DFT results

formula	symmetry	case	method	remark	result
Pb₈PtPd	C222, orthorhombic	-	DFT (PBE)	doubtful: it includes the strain energy of another functional's geometry	energy of mixing ΔE_mix (reference states: PtPb₄ and PdPb₄, both in space group Ccce) 0.374 meV atom⁻¹
(110) TiHfN surface	Pmn2₁, orthorhombic	film 8.0 angstroms in thickness	PET-OMat-S (machine-learned potential)	-	surface energy per unit area 2.1 J/m²